First-principles data

ZnSnO2 (I4mm) by PBEsol -> calculated E_g 1.20 eV
LaGaSe2 (P21), +2% biaxial strain in the (001) plane by B1WC -> calculated E_g 1.29 eV
SrBaSeSO₈ (P3m1, trigonal) by r2SCAN+D3(BJ)-ATM -> calculated E_g 4.98 eV
GaLiS₂ (I-42d, tetragonal) by HSE06 -> calculated E_g 4.25 eV [experiment: GaLiS2 (Pna21): band gap 4.15 eV]